Simulation summary

Q: What does RPBE give for the (0001) facet of shandite (Ni3Pb2S2) (remark: relaxed again to a volume 8% larger than its try's)?
A: The H adsorption energy (RPBE) is 0.11 eV.